Calculated properties

[r²SCAN+rVV10] bare Cu2O(111) surface, O atom (bonded to H and C, and to Cu of the surface; donating an H bond to O) of intact adsorbed MeOH, areal coverage of 0.81 per square nanometer (remark: another termination may be more stable; the surface is metastable, as it has a lower form; includes a rearrangement of the slab): bonded O–H distance = 0.99 Å, bonded O–C distance = 1.45 Å, oxygen–copper bond distance to the surface = 1.92 Å, H-bond distance between its own H and the accepting O atom = 1.89 Å, height h above the top non-H atom of the adsorbate-free slab = 1.2 Å
[r²SCAN+rVV10] bare wurtzite ZnO(10-10) surface, surface O atom (bonded to H and 3 Zn; level with the adsorbate-free surface's top heavy atom) beside the adsorbed product of the step N2H4 → NHNH2* + H* (N2H4 dissociates at a bond to H), areal coverage of 0.75 per square nanometer (remark: the product may have lower forms): bonded O–H distance = 0.97 Å, min. O-Zn bond distance = 1.99 Å, max. O-Zn bond distance = 2.15 Å
[r²SCAN+rVV10] hydroxylated hexagonal La2O3(0001), with 10.0 OH per nm², O atom (bonded to H and C, and to La of the surface; donating an H bond to O) of intact adsorbed hexafluoroacetylacetone (enol), coverage 0.83 per nm² (remark: one of several forms of this termination; the surface is metastable, as it has a lower form; a bond of the surface opens): bonded O–H distance = 1.00 Å, bonded O–C distance = 1.43 Å, oxygen–lanthanum bond distance to the surface = 2.83 Å, H-bond distance between its own H and the accepting O atom = 1.66 Å, height h above the top non-H atom of the adsorbate-free slab = 1.0 Å
[r²SCAN+rVV10] Ge(100)-(2×1), with one OH and one H on each dimer, and every OH on the same side of the row, surface O atom (bonded to H and Ge, and to Zr of the adsorbate; 0.1 Å above the adsorbate-free surface's top heavy atom) beside the adsorbed product of the step O-H* + ZrCl4 → O-ZrCl3* + HCl, coverage 0.78 per nm² (remark: the product may have lower forms): bonded O–H distance = 0.97 Å, bonded O–Ge distance = 1.90 Å, O–Zr bond length to the adsorbate = 2.26 Å
[r²SCAN+rVV10] bare Si(111), with adatoms and rest atoms (2×2), O atom (bonded to H and C, and to Si of the surface) of intact adsorbed MeOH, coverage 0.65 per nm² (remark: the real surface's full reconstruction is left out): bonded O–H distance = 0.97 Å, bonded O–C distance = 1.46 Å, oxygen–silicon bond distance to the surface = 2.01 Å, height h above the top non-H atom of the adsorbate-free slab = 2.0 Å
[r²SCAN+rVV10] fluorinated monoclinic HfO2(001) surface with 7.6 bridging F atoms per nm², surface O atom (bonded to H and 2 Hf; 0.1 Å below the adsorbate-free surface's top heavy atom) beside reacted HBr (split into Br (on Hf) and H (on O)), areal coverage of 0.95 per square nanometer (remark: one of several forms of this termination; the surface is metastable, as it has a lower form; other products may be lower): bonded O–H distance = 0.97 Å, min. O-Hf bond distance = 2.08 Å, max. O-Hf bond distance = 2.11 Å
[HSE06 at r²SCAN's lattice] GaP (gallium phosphide), H_i–O_P complex, defect charge +2, Cs point symmetry: O–H bond length at the defect (64-site supercell, single k-point) = 0.969 Å
[r²SCAN+rVV10] (001)-oriented anatase TiO2 after surface hydroxylation (4.7 × 10¹⁴ terminal OH groups/cm²), surface O atom (bonded to 2 H and Ti; donating 2 H bonds to Cl; 0.4 Å above the adsorbate-free surface's top heavy atom) beside intact adsorbed TiCl4, areal coverage of 0.78 per square nanometer (remark: the real surface's full reconstruction is left out; a bond of the surface opens): bonded O–H distance = 0.97 Å, bonded O–Ti distance = 2.13 Å, shortest H···Cl distance as hydrogen-bond donor = 2.51 Å
[r²SCAN+rVV10] bare AlN(10-10), O atom (bonded to H and C; donating an H bond to N) of intact adsorbed hexafluoroacetylacetone (enol), coverage 1.08 per nm² (remark: at best metastable, as a reacted form is lower): bonded O–H distance = 1.01 Å, bonded O–C distance = 1.41 Å, H-bond distance between its own H and the accepting N atom = 1.73 Å, height h above the top non-H atom of the adsorbate-free slab = 2.1 Å
[r²SCAN+rVV10] hydroxylated bixbyite In2O3(111) surface with 3.4 bridging OH groups per nm², surface O atom (bonded to H and In, and to Mg of the adsorbate; 0.7 Å above the adsorbate-free surface's top heavy atom) beside the adsorbed product of the step O-H* + MgCp2 → O-Mg(C5H5)* + CpH, areal coverage of 0.56 per square nanometer (remark: the product may have lower forms): bonded O–H distance = 0.96 Å, bonded O–In distance = 2.17 Å, O–Mg bond length to the adsorbate = 1.95 Å
[r²SCAN+rVV10] α-Al2O3 with a hydroxylated (0001) facet carrying terminal OH at 5.1 nm⁻² and bridged OH at 5.1 nm⁻², surface O atom (bonded to H and Al, and to Hf of the adsorbate; level with the adsorbate-free surface's top heavy atom; one of 2 alike) beside intact adsorbed HfCl4, areal coverage of 0.73 per square nanometer (remark: a bond of the surface opens): bonded O–H distance = 0.97 Å, bonded O–Al distance = 1.78 Å, O–Hf bond length to the adsorbate = 2.29 Å
[r²SCAN+rVV10] hydroxylated m-ZrO2(-111) at a bridging OH coverage of 4.5 nm⁻², surface O atom (bonded to H and Zr; accepting an H bond from N; 0.4 Å above the adsorbate-free surface's top heavy atom) beside intact adsorbed benzotriazole, areal coverage of 0.75 per square nanometer (remark: at best metastable, as a reacted form is lower; a bond of the surface opens): bonded O–H distance = 0.96 Å, bonded O–Zr distance = 2.12 Å, d(H···A) of the H-bond accepted from N = 1.48 Å
[r²SCAN+rVV10] α-cristobalite SiO2(101) with 4.9 single silanols per nm², surface O atom (bonded to H and Si, and to Al of the adsorbate; donating an H bond to O; level with the adsorbate-free surface's top heavy atom) beside intact adsorbed Al(iPr)3, coverage 0.61 per nm²: bonded O–H distance = 0.97 Å, bonded O–Si distance = 1.67 Å, O–Al bond length to the adsorbate = 2.00 Å, H-bond distance between its own H and the accepting O atom = 2.22 Å
[r²SCAN+rVV10] β-Si3N4(0001) with 6.0 Si-H and 6.0 NH per nm², O atom (in OH; bonded to H, and to Si of the surface; donating an H bond to N) of reacted O3 (split into OH (with H from the slab, on Si), O (on Si) and O (on N)), areal coverage of 0.67 per square nanometer (remark: other products may be lower): bonded O–H distance = 0.97 Å, oxygen–silicon bond distance to the surface = 1.62 Å, H-bond distance between its own H and the accepting N atom = 1.92 Å, height h above the top non-H atom of the adsorbate-free slab = 1.2 Å